r2SCAN meta-GGA run on Ti2N (dititanium nitride) in P4_2/mnm, no. 136, W diffusing by the vacancy mechanism, on Ti's site, paired with a vacancy of Ti, rich limits set by the pure elements or spontaneous vacancies, ignoring other compounds (remark: this method missed its lab check; diffusion in real samples may be far faster) finished: Q with thermal equilibrium vacancies (Ti-rich limit) = 7.24 eV, Q with thermal equilibrium vacancies (N-rich limit) = 5.04 eV
ωB97M-V//ωB97X-D3(BJ) run on gaseous CoH2Cl⁻, quartet, anion of: chlorodihydridocobalt finished: relative electronic energy of the doublet state (quartet = 0) = 0.42 eV
ωB97M-V/SMD//B3LYP-D4 run on wet-etch step in which HF and H3O⁺ in water jointly break the Sc-N bond of the ScN cluster model Sc(OH)2(H2O)-NHSc(OH)2(H2O), 3 further explicit waters, etchant at 1 mol/L, its parts already together, a path on which the metal first binds the new group (remark: this method missed its lab check; includes the metal's uptake of water; the metal may hold too few waters; forms with a further bridge, which can be much lower, were left out) finished: ΔGRC relative to isolated reactants (T = 25 °C) = -159.5 kJ mol⁻¹, Gibbs free energy change at 25 °C from the separated reactants to transition state 1 (Sc-F bond-forming step) = -115.3 kJ mol⁻¹, relative Gibbs energy ΔG of the intermediate (bond uncleaved, incoming non-water group bound to the metal, 25 °C, separated reactants as zero) = -187.0 kJ mol⁻¹, ΔG of the product complex vs. separated reactants (25 °C) = -208.9 kJ mol⁻¹
RPBE-D3//r2SCAN+rVV10 run on H2S on Ge(111) terminated by one Cl atom per surface Ge atom, coverage 0.80 per nm², intact (remark: not checked against measurements) finished: electronic adsorption energy ΔE_ads, exothermic negative = -0.16 eV